Calculated properties

Formula	Symmetry	System	Method	Result	observed
Mg2SiO4	P-3m1	-	LMBJ	theoretical widest band gap in the vicinity of the Fermi level 7.463 eV; theoretical energy of the lowest unoccupied state relative to the highest occupied state 7.463 eV	Mg2SiO4 (forsterite, Pnma): band gap = 8.7 eV (300 K, normal-incidence specular reflectance)
Cr2MnS4	P-1	neutral sulfur vacancy defect (Vac_{S}) (4-fold site), simulation box of 28 atoms	HISS	theoretical widest band gap in the vicinity of the Fermi level 0.998 eV; theoretical energy of the lowest unoccupied state relative to the highest occupied state 0.998 eV; cell spin magnetic moment 0.000 μ_B; maximum atom-resolved spin moment 4.373 μ_B	-